Calculated properties

Compound & Symmetry & Case & Theory & Atomic volume [A^3/atom] \\
\hline
MgHg₂WN₄ & I-42m & - & PET-MAD-S 1.6 (machine-learned potential) & 15.0 \\
CdBe₄SSe₄ & I-4m2 & - & r²SCAN & 18.6 \\
ZrTeHCl & R3m & - & r2SCAN+D3(BJ) & 19.9 \\
Rh₂SnPb₃ & Pn-3m & - & GGA-PBEsol & 23.0 \\
ordered Ba₀.₅Ca₀.₅As & P-6m2 & -1% strain applied along the [1-100] axis & SG4 & 30.2 \\
Cd₄BeS₅ & I-4m2 & - & CAM-B3LYP & 23.1 \\
Zr₂NiIn & P4/mmm & - & PET-OMat-S (machine-learned potential) & 19.3 \\
ordered Sr₀.₇₅Ba₀.₂₅O & Pm-3m & - & GGA-PBEsol & 17.9 \\